{"formula": "Si(CN2)2", "sg": "Pn-3m", "case": "(100) surface, ending in half a plane of Si over 2 N, from the bulk band edges", "xc": "r2SCAN meta-GGA", "ionization energy [eV]": 7.7}
{"formula": "(100)-oriented Ca₄As₂S surface", "sg": "I4̄2d, No. 122", "case": "outermost layer half a layer of S, subsurface 2 Ca, from the bulk band edges", "xc": "r2SCAN meta-GGA", "ionization energy [eV]": 3.8}
{"formula": "(112)-oriented Hf₇ZrO₁₆ surface", "sg": "I4̄m2, No. 119", "case": "outermost layer half a layer of O, subsurface half a layer of Hf, half a layer of O and 4 O, from the bulk band edges", "xc": "r2SCAN meta-GGA", "ionization energy [eV]": 6.8}
{"formula": "(101)-oriented BaSr₂AlO₄F surface", "sg": "I4/mcm, No. 140", "case": "outermost layer half a layer of O₂F, subsurface Sr, O, BaAl, O, Sr, O₂F and Sr, from the bulk band edges", "xc": "HSE06 hybrid DFT", "ionization energy [eV]": 6.0}
{"formula": "(100)-oriented Ti₆Ga₂O surface", "sg": "Fm3̄m, No. 225", "case": "outermost layer Ti₄O, subsurface Ti₂Ga₂, from the bulk band edges", "xc": "HSE06 hybrid DFT", "ionization energy [eV]": 4.2}
{"formula": "(001)-oriented Rb₂AgCl₃ surface", "sg": "Pnma, No. 62", "case": "outermost layer Rb, subsurface Cl, from the bulk band edges", "xc": "HSE06 hybrid DFT", "ionization energy [eV]": 6.1}
{"formula": "(111̄)-oriented NiSb₂F₈ surface", "sg": "C2/c, No. 15", "case": "outermost layer half a layer of F, subsurface Sb, from the bulk band edges", "xc": "HSE06 hybrid DFT", "ionization energy [eV]": 9.3}
{"formula": "(110)-oriented SiO₂ surface", "sg": "I4̄3m, No. 217", "case": "outermost layer half a layer of O, subsurface 2 Si, from the bulk band edges", "xc": "r2SCAN meta-GGA", "ionization energy [eV]": 10.8, "experiment": "SiO2 (amorphous): ionisation energy = 9.4 eV"}
{"formula": "(010)-oriented YAgSe₂ surface", "sg": "P2₁2₁2₁, No. 19", "case": "outermost layer Se, subsurface Se and YAg, from the bulk band edges", "xc": "HSE06 hybrid DFT", "ionization energy [eV]": 6.3}
{"formula": "ReO2F3", "sg": "P21/c", "case": "(001) surface, ending in O over O and F, from the bulk band edges", "xc": "HSE06 hybrid DFT", "ionization energy [eV]": 10.2}
{"formula": "(213̄0)-oriented Mg₂Sn₃O₈ surface", "sg": "P6₃mc, No. 186", "case": "outermost layer O, subsurface half a layer of O and Sn₂O₂, from the bulk band edges", "xc": "HSE06 hybrid DFT", "ionization energy [eV]": 7.7}
{"formula": "(100)-oriented cotunnite-type EuCl₂ surface", "case": "outermost layer Cl, subsurface Cl and 2 Eu, from the bulk band edges", "xc": "HSE06 hybrid DFT", "ionization energy [eV]": 5.7}
{"formula": "(101̄1)-oriented Cu₃VTe₃Se surface", "sg": "R3m, No. 160", "case": "outermost layer half a layer of Cu, subsurface Te, from the bulk band edges", "xc": "HSE06 hybrid DFT", "ionization energy [eV]": 4.6}
{"formula": "(001)-oriented C₂₀H₁₂FeN₈Pd surface", "sg": "P1̄, No. 2", "case": "outermost layer C₂N₂, subsurface FePd, from the bulk band edges", "xc": "HSE06 hybrid DFT", "ionization energy [eV]": 6.5}
{"formula": "(112̄)-oriented BaCr(PO₄)₂ surface", "sg": "C2/m, No. 12", "case": "outermost layer O, subsurface O and 2 O, from the bulk band edges", "xc": "r2SCAN meta-GGA", "ionization energy [eV]": 7.4}
{"formula": "Na₂TmWO₄(PO₄)", "sg": "Ibca, No. 73", "case": "(001) facet, outermost layer 2 O, subsurface W, from the bulk band edges", "xc": "r2SCAN meta-GGA", "remark": "4f levels left out", "ionization energy [eV]": 8.0}